Computed values

tetragonal ZnCoTe2 (#115), biaxial ε∥ = -1.5%, (001) plane by DFT (PBEsol) => net moment 0.00 μB/atom
monoclinic VHfO4 (#4), biaxial ε∥ = +3%, (010) plane by DFT (PBEsol) => net moment 0.17 μB/atom
SrEu3O4 (Pm-3m) by DFT (PBE) => net moment 2.62 μB/atom
tetragonal PbFe2BaO6 (#123) by MS2 => net moment 0.73 μB/atom
Sr2FeTl2O6 (I4/mmm) by DFT (r2SCAN) => net moment 0.00 μB/atom
V2S3Se (P3m1) by DFT (r2SCAN) => net moment 0.31 μB/atom
monoclinic Fe3MnB4 (#6), biaxial ε∥ = +1%, (001) plane by DFT (LDA) => net moment 0.65 μB/atom
tetragonal NiSr2TeO6 (#87) by PBE+U (remark: not the ground state) => net moment 0.20 μB/atom
hexagonal Nb3Co2Rb3O12 (#189) by DFT (r2SCAN) => net moment 0.00 μB/atom
RbK2Fe2O4 (Fdd2) by DFT (r2SCAN) => net moment 1.00 μB/atom
tetragonal Mn3Fe13 (#123), biaxial ε∥ = +1.5%, (001) plane by DFT (PBE) => net moment 1.88 μB/atom
tetragonal SrRuO3 (monostrontium ruthenate) (#140), biaxial ε∥ = -3%, (001) plane by rVV10 => net moment 0.36 μB/atom; vs measured: unstrained SrRuO3 (orthorhombic): saturation moment per atom 0.28 μB (low temperature)
cubic Pt4NiCo3 (#229) by LDA (VWN) => net moment 0.99 μB/atom
rhombohedral TiPS3 (#148) by DFT (r2SCAN) => net moment 0.20 μB/atom
tetragonal Pb2MnLa (#139) by PW91 (remark: not the ground state) => net moment 0.97 μB/atom
monoclinic FeSO4F (#15) by PBE+U => net moment 0.00 μB/atom
NbCo2Al (P4/mmm) by DFT (LDA) => net moment 0.00 μB/atom; vs measured: NbCo2Al (Fm-3m): saturation moment per atom 0.338 μB (at 4.2 or 5 K)
PbRu2NbO6 (P4/mmm) by hybrid DFT (HSE06) (remark: doubtful) => net moment 0.10 μB/atom
tetragonal VTa3S10 (#99), at 4 gigapascals by revPBE => net moment 0.03 μB/atom
cubic Fe (elemental iron) (#229) by DFT (PBE) => net moment 2.18 μB/atom; vs measured: saturation moment per atom 2.216 μB (near 0 K)
cubic FeLuTe3 (#221), at the lattice parameters of LaFeTe3 by DFT (PBE) (remark: doubtful) => net moment 0.59 μB/atom
tetragonal TaTi2KO6 (#99), at 15 gigapascals by HSE03 (remark: not the ground state) => net moment 0.19 μB/atom
trigonal ReWNb2S8 (#156) by rSCAN => net moment 0.00 μB/atom
orthorhombic NiFeB2 (#74) by DFT (PBE) => net moment 0.20 μB/atom
rhombohedral Cr3InO6 (#146) by DFT (r2SCAN) => net moment 0.90 μB/atom
cubic ReScSr2O6 (#225), biaxial ε∥ = +0.75%, (001) plane by optB86b-vdW (remark: doubtful) => net moment 0.07 μB/atom
orthorhombic Ni3CoHf2Si4 (#21) by DFT (PBE) => net moment 0.09 μB/atom
trigonal Mn3CdSe4 (#156), biaxial ε∥ = +0.8%, (0001) plane by DFT (PBE) => net moment 1.88 μB/atom
orthorhombic In4Pd2GdLu4 (#55) by PBE+U => net moment 0.69 μB/atom
Ba2Mn2As2O (P63/mmc) by HSEsol (remark: not the ground state) => net moment 1.43 μB/atom
tetragonal HfNiMgO4 (#91) by PBE+U => net moment 0.29 μB/atom
orthorhombic TiZr2HfS8 (#25) by DFT (PBEsol) => net moment 0.02 μB/atom